crystal & space group & case & theory & result \\
\hline
BaRuTeO$_{6}$ & P312, #149 & - & DFT (PBEsol) & computed band-gap energy 0.00 eV \\
RuZnO$_{4}$ (001) surface & P2/c, #13 & thickness t = 5.0 Å & DFT-LDA & density of states within about 0.2 eV of the Fermi energy 0.655 states/eV per atom \\
Zr2GaC & R3m & (11-20) surface, 4.9 Å film & r²SCAN+SOC & density of states within about 0.2 eV of the Fermi energy 0.710 states/eV per atom \\
barium stannate (BaSnO$_{3}$) & R$\bar{3}$, #148 & (11$\bar{2}$0) slab, thickness t = 8.5 Å & rigid-ion Morse (force field) & surface energy γ 1.18 J/m² \\